First-principles data

Calculations on one NO molecule on free-standing graphene with a six-atom hole (one ring) whose 6 rim atoms each carry one H (chemisorbed) with rev-vdW-DF2 on r2SCAN+rVV10 geometries (remark: bonds of the sheet break open; the molecule pulls one of the sheet's atoms from its place; one such state, which may not be the lowest) yield a M_tot (spin) of 0.98 Bohr magnetons.
Calculations on an O vacancy plus F close to the interface between orthorhombic-phase Hf₀.₅Zr₀.₅O₂(100) and amorphous Al₂O₃ (a-Al₂O₃ side of interface 1, d = 0.0 Å) with HSE06 (remark: one site in one model) yield a net spin moment of the cell at charge +1 of 0.00 Bohr magnetons, a F–Hf bond length, the shortest bond of the F atom, in charge state +1 of 2.156 Å and an IAO charge of the F atom, charge state +1 of -0.48 e.
Calculations on an As dangling bond (backed by two Ga and one In) with added Cl near the interface of Al2O3 on In0.5Ga0.5As(110) (1.0 Å into the In0.5Ga0.5As from interface 2, the lower (110) face of In0.5Ga0.5As against Al2O3) with HSE06 (remark: one site in one model; the passivant doesn't stay bonded at the defect; the defect moves or rebonds away from this site) yield a net spin moment of the cell at charge -2 of 0.00 Bohr magnetons, a Cl–Ga bond length, the shortest bond of the Cl atom, in charge state -2 of 2.192 Å and an IAO charge of the Cl atom, charge state -2 of -0.25 e.
With HSE06, we obtain for interstitial H near the interface of SiO2 on 4H-SiC(11-20) (2.2 Å into the amorphous SiO2 from interface 1, bonded to 1 O at charge +1, bonded to 1 O at charge -1) (remark: one site in one model; the defect moves or rebonds away from this site; its depth differs with its charge) a net spin moment of the cell at charge +1 of 0.00 Bohr magnetons, a H–O bond length, the shortest bond of the H atom, in charge state +1 of 0.965 Å and an IAO charge of the H atom, charge state +1 of 0.41 e.
With HSE06, we obtain for near-interface O interstitial in the m-HfO₂(001)/a-SiO₂ stack (distance to interface 1 = 5.5 Å, in a-SiO₂, CN(O) = 1 at q = +2, CN(Si) = 2 at q = -2) (remark: one site in one model; the defect moves or rebonds away from this site) a net spin moment of the cell at charge 0 of 0.00 Bohr magnetons, an O–Si bond length, the shortest bond of the O atom, in charge state 0 of 1.597 Å and an IAO charge of the O atom, charge state 0 of -0.91 e.
With HSE06, we obtain for O_i point defect near the interface of a-La₂O₃ on a-SiO₂ (5.3 Å deep in the a-La₂O₃ layer measured from interface 1, with bonds to 3 La and 1 O when charged +2, and to 4 La when charged -2) (remark: one site in one model) a net spin moment of the cell at charge -1 of 1 Bohr magnetons, an O–La bond length, the shortest bond of the O atom, in charge state -1 of 2.321 Å, an IAO charge of the O atom, charge state -1 of -0.64 e and a max. Hirshfeld spin per atom (O, q = -1) of 0.63 Bohr magnetons.
With HSE06, we obtain for an interstitial H atom near the interface of Al₂O₃ with Al₀.₂₅Ga₀.₇₅N(0001) (amorphous Al₂O₃ side of interface 1, 5.1 Å in, Al₀.₂₅Ga₀.₇₅N Ga face (0001), bonds to 1 O when q = +1, to 2 Al when q = -1) (remark: one site in one model; its depth differs with its charge) a net spin moment of the cell at charge -1 of 0.00 Bohr magnetons, a H–Al bond length, the shortest bond of the H atom, in charge state -1 of 1.710 Å and an IAO charge of the H atom, charge state -1 of -0.29 e.
Calculations on the system of one Br atom and a single unsupported 1H-WS₂ sheet without defects (transition-state structure for through-plane transport) with HSE06-D3(BJ) on r2SCAN+rVV10 geometries (remark: bonds of the sheet break open; new bonds form within the sheet) yield a M_tot (spin) of 1 Bohr magnetons and a computed Eg at Γ (81-atom periodic sheet) of 0.62 eV.
With HSE06, we obtain for interstitial O near the interface of Al2O3 on GaN(0001) (3.2 Å into the GaN from interface 1, the Ga face, (0001), of GaN against Al2O3, bonded to 4 Ga at charge +2, bonded to 2 Ga + 1 N at charge 0) (remark: one site in one model; the defect moves or rebonds away from this site) a net spin moment of the cell at charge +2 of 2 Bohr magnetons, an O–Ga bond length, the shortest bond of the O atom, in charge state +2 of 1.968 Å, an IAO charge of the O atom, charge state +2 of -0.70 e and a max. Hirshfeld spin per atom (N, q = +2) of 0.76 Bohr magnetons.
With HSE06+D3(BJ), we obtain for an O vacancy in the near-interface region of amorphous Al₂O₃ on a single WSe₂ layer (interface 1, depth 2.1 Å into a-Al₂O₃, 3 aluminum neighbors) (remark: one site in one model) a net spin moment of the cell at charge 0 of 0.00 Bohr magnetons and a d(Al–Al), shortest across the vacancy in the 0 charge state of 2.51 Å.
With HSE06, we obtain for a Ge vacancy defect near the (001) Ge/GeO₂ interface (0.9 Å into the Ge from interface 1, at a site bonded to 2 Ge + 2 O) (remark: one site in one model; the carrier is trapped on other atoms nearby) a net spin moment of the cell at charge -1 of 1 Bohr magnetons, a shortest interatomic distance across the vacant site, O-Ge, for charge state q = -1 of 1.78 Å and a max. Hirshfeld spin per atom (Ge, q = -1) of 0.46 Bohr magnetons.
Calculations on the hydrogen–oxygen-vacancy complex in the vicinity of the Si(001)–SiO₂ interface (a-SiO₂ side of interface 1, d = 0.5 Å) with HSE06 (remark: one site in one model) yield a net spin moment of the cell at charge +1 of 0.00 Bohr magnetons, a H–Si bond length, the shortest bond of the H atom, in charge state +1 of 1.550 Å and an IAO charge of the H atom, charge state +1 of -0.18 e.
Calculations on a Ga vacancy near the interface of SiO2 on the polar faces of GaN (5.9 Å into the GaN from interface 1, the Ga face, (0001), of GaN against SiO2, at a site bonded to 4 N) with HSE06 (remark: one site in one model) yield a net spin moment of the cell at charge -3 of 0.00 Bohr magnetons and a d(N–N), shortest across the vacancy in the -3 charge state of 3.47 Å.
Calculations on an N dangling bond, backed by two Si, with its N atom replaced by O, near the Si(001)/Si₂N₂O interface (a-Si₂N₂O side of interface 1, d = 0.4 Å) with HSE06 (remark: one site in one model) yield a net spin moment of the cell at charge 0 of 0.00 Bohr magnetons, an O–Si bond length, the shortest bond of the O atom, in charge state 0 of 1.656 Å and an IAO charge of the O atom, charge state 0 of -0.90 e.
Calculations on interstitial H close to the interface of HfO₂ on the Ga-terminated (001) surface of GaAs (2.5 Å into the GaAs from interface 2, the lower cation-terminated (001) face of GaAs against HfO2, bonded to 1 As at charge +1, bonded to 1 Ga at charge -1) with HSE06 (remark: one site in one model) yield a net spin moment of the cell at charge +1 of 0.00 Bohr magnetons, a H–As bond length, the shortest bond of the H atom, in charge state +1 of 1.514 Å and an IAO charge of the H atom, charge state +1 of 0.02 e.
With HSE06, we obtain for an O vacancy with added 2 H near the interface of HfO2/SiO2 on Si(001) (model 2) (0.0 Å into the Si from interface 1, the upper (001) face of Si against SiO2) (remark: one site in one model) a net spin moment of the cell at charge +2 of 0.00 Bohr magnetons.